Computed values

1T-PtSe2 (P-3m1, no. 164), +5.4% shear strain between [1-100] and [11-20] / vdW-DF2 / density of states within about 0.2 eV of the Fermi energy 0.098 states/eV per atom / strain energy E_s 8.480 meV atom⁻¹ / shear stress σ_s 2.124 GPa
Ag6Au2In (Immm, no. 71) / HSE06 hybrid DFT / density of states within about 0.2 eV of the Fermi energy 0.226 states/eV per atom
Re2MoTe6 (C2/m, no. 12), at 6 GPa / rev-vdW-DF2 / density of states within about 0.2 eV of the Fermi energy 0.480 states/eV per atom
Nb8Ti (I4/mmm, no. 139), -2.4% biaxial strain in the (100) plane / DFT (PBEsol) / density of states within about 0.2 eV of the Fermi energy 1.512 states/eV per atom / strain energy E_s 16.87 meV atom⁻¹ / average in-plane stress (σ_xx + σ_yy)/2 (tensile > 0) -6.577 GPa
Mo4AlGeC2 (P-6m2, no. 187), +2.4% biaxial strain in the (10-10) plane, other dimensions held / HSE06 hybrid DFT / density of states within about 0.2 eV of the Fermi energy 0.468 states/eV per atom / strain energy E_s 23.72 meV atom⁻¹ / average in-plane stress (σ_xx + σ_yy)/2 (tensile > 0) 11.31 GPa
BaAg2Pd (Cmcm, no. 63), +1.6% biaxial strain in the (100) plane / TPSS / density of states within about 0.2 eV of the Fermi energy 0.376 states/eV per atom
TcPt3O6 (Cmmm, no. 65), +1.5% biaxial strain in the (010) plane / HSE06 hybrid DFT / density of states within about 0.2 eV of the Fermi energy 0.161 states/eV per atom / strain energy E_s 6.980 meV atom⁻¹ / average in-plane stress (σ_xx + σ_yy)/2 (tensile > 0) 6.675 GPa
Cd4Pd2GaAl (P-6m2, no. 187), -2.4% biaxial strain in the (0001) plane / r2SCAN meta-GGA / density of states within about 0.2 eV of the Fermi energy 0.192 states/eV per atom / average in-plane stress (σ_xx + σ_yy)/2 (tensile > 0) -5.668 GPa
Cu6GaSb (Pmm2), at 5 GPa / DFT (PBEsol) / density of states within about 0.2 eV of the Fermi energy 0.262 states/eV per atom
BaRh3Sn2 (P6/mmm, no. 191), -3% biaxial strain in the (11-20) plane, other dimensions held / r²SCAN+SOC / density of states within about 0.2 eV of the Fermi energy 0.283 states/eV per atom / strain energy E_s 38.99 meV atom⁻¹ / average in-plane stress (σ_xx + σ_yy)/2 (tensile > 0) -10.68 GPa
YFe2GeP (I4mm, no. 107), +2.4% uniaxial strain along [110] / TPSS / density of states within about 0.2 eV of the Fermi energy 0.522 states/eV per atom
Zr2Mo2CrC5 (R3m, no. 160) / BEEF-vdW / density of states within about 0.2 eV of the Fermi energy 0.305 states/eV per atom / spin polarization near the Fermi level 8.93 % / maximum atom-resolved spin moment 2.042 μ_B
PdHgCu3 (C2/c, no. 15) / HSE12 / density of states within about 0.2 eV of the Fermi energy 0.209 states/eV per atom
Ga5NAs3Bi (R3m, no. 160) / BEEF-vdW / density of states within about 0.2 eV of the Fermi energy 0.131 states/eV per atom
HfTi2C2 (P6_3/mmc, no. 194) / DFT-LDA / density of states within about 0.2 eV of the Fermi energy 0.423 states/eV per atom
Ti2Se (P6_3/mmc, no. 194), on the lattice of Hf2Se / optB88-vdW / density of states within about 0.2 eV of the Fermi energy 0.964 states/eV per atom
BaPtZn3 (Pm-3m, no. 221) / LAK / density of states within about 0.2 eV of the Fermi energy 0.398 states/eV per atom
CaAuSb (P6_3mc, no. 186) / WC (remark: doubtful: it relaxed to a cell whose proportions differ from the given one's by over 8%) / density of states within about 0.2 eV of the Fermi energy 0.048 states/eV per atom
TiPtAl2 (P2_1/m, no. 11) / HSE12s / density of states within about 0.2 eV of the Fermi energy 0.343 states/eV per atom
K2TaBr6 (Fm-3m, no. 225), +1.2% uniaxial strain along [110] / DFT (PBEsol) / density of states within about 0.2 eV of the Fermi energy 0.863 states/eV per atom / strain energy E_s 0.251 meV atom⁻¹ / σ (uniaxial, tension positive) 0.216 GPa
YFeGa (P4/nmm, no. 129), -1% biaxial strain in the (110) plane / r2SCAN meta-GGA / density of states within about 0.2 eV of the Fermi energy 0.562 states/eV per atom / strain energy E_s 2.435 meV atom⁻¹ / average in-plane stress (σ_xx + σ_yy)/2 (tensile > 0) -1.973 GPa
RhCuAl4 (C2/m, no. 12) / HSE12s / density of states within about 0.2 eV of the Fermi energy 0.231 states/eV per atom
Mg2Ir2Ga3 (C2/m, no. 12), +1.2% biaxial strain in the (001) plane / DFT (PBEsol) / density of states within about 0.2 eV of the Fermi energy 0.391 states/eV per atom / average in-plane stress (σ_xx + σ_yy)/2 (tensile > 0) 1.603 GPa
KAlHfTiO6 (F-43m, no. 216) / DFT (PBEsol) / density of states within about 0.2 eV of the Fermi energy 0.397 states/eV per atom